DFT results

r2SCAN+rVV10 run on polar o-ZrO₂ co-doped on the cation sublattice with Y (6.25%) and V (6.25%), all stresses relaxed to zero, one SQS model Zr₂₈Y₂V₂O₆₄, homogeneous (not domain-wall) switching with polar and spacer layers swapped finished: mean anion displacement between the two polarization states, relative to the cations = 0.451 Å, effective anion charge averaged over the switching path = -1.96 e
r2SCAN+rVV10 run on polar orthorhombic (Pca21) HfO2 with Tb on 12.5% of the cation sites and compensating vacancies on 3.12% of the O sites, stress-free, one quasi-random Hf28Tb4O62 cell, uniform polarization reversal with oxygen crossing the cation planes, through Pbcm finished: mean anion displacement between the two polarization states, relative to the cations = 0.755 Å, effective anion charge averaged over the switching path = -2.02 e
r2SCAN+rVV10 run on Al- and H-doped o-Hf₀.₅Zr₀.₅O₂ (Pca2₁), Al on 3.12% of cation sites and H on 1.56% of anion sites, zero stress, one Zr₁₆Hf₁₅AlO₆₃H SQS supercell, coherent switching, oxygen moving across the cation planes, Pbcm pathway finished: mean anion displacement between the two polarization states, relative to the cations = 0.713 Å, effective anion charge averaged over the switching path = -2.03 e
r2SCAN+rVV10 run on wurtzite ZnO with Cd on 25% of the cation sites, (0001) film at 0% biaxial strain, one quasi-random Zn36Cd12O48 cell, uniform polarization reversal through the layered hexagonal structure finished: mean anion displacement between the two polarization states, relative to the cations = 1.247 Å, effective anion charge averaged over the switching path = -2.00 e
r2SCAN+rVV10 run on polar orthorhombic (Pca21) HfO2 with Ho on 12.5% of the cation sites and compensating vacancies on 3.12% of the O sites, stress-free, one quasi-random Hf28Ho4O62 cell, uniform polarization reversal with the polar and spacer layers swapping roles finished: mean anion displacement between the two polarization states, relative to the cations = 0.485 Å, effective anion charge averaged over the switching path = -1.96 e
r2SCAN+rVV10 run on wurtzite Al0.75Sc0.25N with Hf on 4.17% of the cation sites and C on 4.17% of the anion sites, stress-free, one quasi-random Al34Sc12Hf2C2N46 cell, uniform polarization reversal through the layered hexagonal structure finished: mean anion displacement between the two polarization states, relative to the cations = 1.034 Å, effective anion charge averaged over the switching path = -3.04 e